Simulation summary

formula	space group	theory	result
Cs3AcPu2S6	C2/m, #12	r2SCAN+rVV10	E above hull 10 meV/atom; cohesive energy (E_coh) 4.70 eV atom⁻¹; density 5.71 g/cc
(NH4)4(H6TeO6)2(P4O12)·2H2O	P-1, #2	r2SCAN+rVV10	E above hull 40 meV/atom; cohesive energy (E_coh) 3.96 eV atom⁻¹; density 2.29 g/cc; SOC-corrected formation energy -1.210 eV atom⁻¹